DFT results

| formula | case | functional | remark | σ$_{Bader}$(Ir, bottom) [e/nm²] | TaN net Bader charge per unit interface area [e/nm²] | σ$_{Bader}$(Ir, top) [e/nm²] |
|---|---|---|---|---|---|---|
| N-terminated rock-salt TaN(111) barrier layer of 7 atomic planes between fcc Ir(111) leads | bottom layer first, near-coincidence cell with 4, 3 and 4 surface unit cells, strain no more than 0.7%, twist angles between neighbouring crystals' close-packed directions θ$_{1}$ = 30°, θ$_{2}$ = 30°, leads mutually twinned | DFT (r2SCAN) | an idealized interface; a lower structure may exist | 1.1 | -2.2 | 1.1 |